Simulation summary

We ran PBEsol+DMFT on TaVSi in P-62m and found that its max. long-lived d moment (PM state) is 0.550 Bohr magnetons, its instantaneous d-shell moment (maximum over sites) is 1.915 Bohr magnetons and its mass enhancement factor is 1.401. We ran PBEsol+DMFT on rhombohedral intermetallic WNb₂Co in R-3m and found that its max. long-lived d moment (PM state) is 0.513 Bohr magnetons, its instantaneous d-shell moment (maximum over sites) is 1.735 Bohr magnetons and its mass enhancement factor is 1.424. When cubic intermetallic CrMg₆ in Fm-3m is calculated with PBEsol+DMFT (remark: not the ground state), the max. long-lived d moment (PM state) is 3.815 Bohr magnetons and the instantaneous d-shell moment (maximum over sites) is 3.935 Bohr magnetons. We ran PBEsol+DMFT on orthorhombic intermetallic Ti₃Co₅ in Cmmm (uniaxial [001] strain of +0.5%) and found that its max. long-lived d moment (PM state) is 0.333 Bohr magnetons, its instantaneous d-shell moment (maximum over sites) is 1.615 Bohr magnetons and its mass enhancement factor is 1.505. When cubic intermetallic TaVW₂ in Fm-3m is calculated with PBEsol+DMFT, the max. long-lived d moment (PM state) is 0.089 Bohr magnetons, the instantaneous d-shell moment (maximum over sites) is 1.802 Bohr magnetons and the mass enhancement factor is 1.064. We ran PBEsol+DMFT on tetragonal H₄Pb₂CuO₄Br₂ in P4mm (fixed H₄Pb₂CuO₄Cl₂ cell) and found that its max. long-lived d moment (PM state) is 0.867 Bohr magnetons and its instantaneous d-shell moment (maximum over sites) is 0.941 Bohr magnetons. When tetragonal intermetallic MnCo₃Al₂ in P4/mmm is calculated with PBEsol+DMFT, the max. long-lived d moment (PM state) is 3.208 Bohr magnetons and the instantaneous d-shell moment (maximum over sites) is 3.441 Bohr magnetons. We ran PBEsol+DMFT on triclinic strontium lanthanum ruthenium oxide (Sr₂LaRuO₆) in P-1 and found that its max. long-lived d moment (PM state) is 2.429 Bohr magnetons and its instantaneous d-shell moment (maximum over sites) is 2.734 Bohr magnetons.